First-principles data

BSi2P(110) surface (I-42d), 15.8 Å film by PBEsol -> surface energy 1.8 J/m²
disilver selenide(001) surface (Pnma), 13.8 Å film by TM (remark: doubtful: it includes the strain energy of another functional's geometry) -> surface energy 0.4 J/m²
CuSbS2 (C2/c), (001) surface, 10.6 Å film by MS-B86bl (remark: doubtful: it includes the strain energy of another functional's geometry) -> surface energy -0.1 J/m²
YScAsTe(11-20) surface (R3m), 6.0 Å film by LDA (remark: doubtful: it includes the strain energy of another functional's geometry) -> surface energy 1.2 J/m²
Hf2TiNbN4(11-20) surface (R3m), 6.2 Å film by r2SCAN -> surface energy 2.6 J/m²
Mg2CuInS4(100) surface (I-42m), 11.2 Å film by HSE06 -> surface energy 1.1 J/m²
Ir3Rh (Pm-3m), (111) surface, 13.2 Å film by MS1 (remark: doubtful: it includes the strain energy of another functional's geometry) -> surface energy 2.6 J/m²
Pt3Cu4 (I4/mmm), (101) surface, 8.2 Å film by HSE06 (remark: doubtful: it includes the strain energy of another functional's geometry) -> surface energy 1.8 J/m²